Computed values

| Formula | Symmetry | System | Method | Remark | Result |
|---|---|---|---|---|---|
| NbN | Fm-3m | - | LDA | - | ⟨v<sub>F</sub>⟩ 9.029 10⁵ m/s |
| RhCo | R-3m | - | RPBE | - | DOS near E<sub>F</sub> (about ±0.4 eV) 1.387 states/eV per atom; spin polarization around the Fermi energy -30.34 %; largest on-site spin moment 1.936 μ_B |
| CrAlHfN3 | I4mm | - | BLYP | - | DOS near E<sub>F</sub> (about ±0.2 eV) 0.224 states/eV per atom; spin polarization around the Fermi energy -16.10 %; largest on-site spin moment 2.450 μ_B |
| Fe3N | P6322 | -1% biaxial strain in the (11-20) plane | MACE-MPA-0 (machine-learned potential) | - | strain-induced change in total energy 1.873 meV atom⁻¹; mean biaxial stress (tension positive) -2.957 GPa |
| LiOH | P4/nmm | +2% (001) biaxial strain | rev-vdW-DF2 | - | harmonic average of the effective mass of holes over crystal directions 1.899 mₑ; strain-induced change in total energy 1.253 meV atom⁻¹; mean biaxial stress (tension positive) 1.473 GPa |
| thiospinel CuTi<sub>2</sub>S<sub>4</sub> | - | -2% (001) biaxial strain | r²SCAN | - | density 3.921 g/cm³; mean nearest-neighbour distance 2.282 Å; d<sub>min</sub>(Cu–first shell) 2.224 Å; longest center-to-vertex distance in the Cu coordination polyhedron 2.224 Å; relative change in the (001) interplanar spacing 2.080 % |
| InGa<sub>2</sub>Al<sub>2</sub>As<sub>5</sub> | Cm | -2% (001) biaxial strain | PBE | - | mean atomic volume 24 Å3/atom |
| AlV<sub>3</sub>O<sub>6</sub> | R3 | under uniaxial strain of +2.4% in the [0001] direction, other dimensions fixed | PBE | - | DOS near E<sub>F</sub> (about ±0.2 eV) 0.685 states/eV per atom; spin polarization around the Fermi energy 99.91 %; largest on-site spin moment 1.871 μ_B; uniaxial stress (tension positive) 7.666 GPa |
| RbBSe<sub>3</sub> | P2<sub>1</sub>/c | +1.6% biaxial strain parallel to (100), zero out-of-plane strain | PET-OMAD-S (machine-learned potential) | - | strain-induced change in total energy 1.976 meV atom⁻¹; mean biaxial stress (tension positive) 0.699 GPa |
| ScAl<sub>2</sub>BiO<sub>6</sub> | R3 | - | PBEsol | - | a-axis length 5.224 Å; cell parameter along the c axis 13.17 Å; density 6.462 g/cm³; mean nearest-neighbour distance 1.955 Å |
| In5NP3As | P1 | P1 order | PET-OMat-S (machine-learned potential) | - | polycrystalline shear modulus in the Voigt-Reuss-Hill approximation 31.53 GPa; Hill-averaged Young's modulus 80.80 GPa; highest Γ-point phonon frequency of the simulation cell 467.4 cm⁻¹; total energy with respect to the Cm-ordered phase -1.222 meV atom⁻¹ |
| NaBi | P4/mmm | at 0.5 GPa | r²SCAN | - | lowest zone-center optical phonon frequency (negative if imaginary) 110.5 cm⁻¹ |
| bct In | - | - | r²SCAN | - | DOS near E<sub>F</sub> (about ±0.4 eV) 0.455 states/eV per atom; highest Γ-point phonon frequency of the simulation cell 90.52 cm⁻¹ |
| Ga2AlPAs2 | P3m1 | -0.75% biaxial strain in the (11-20) plane | r²SCAN | - | computed minimum vertical band gap 1.581 eV |
| Al<sub>3</sub>As<sub>2</sub>Sb | I-4m2 | - | LDA | without LO-TO splitting | highest-frequency Γ mode without LO–TO splitting 375 cm⁻¹ |
| zinc-blende InSb | F-43m | under uniaxial strain of -1% in the [110] direction | PBE+D3 | - | strain-induced change in total energy 0.549 meV atom⁻¹; uniaxial stress (tension positive) -0.523 GPa |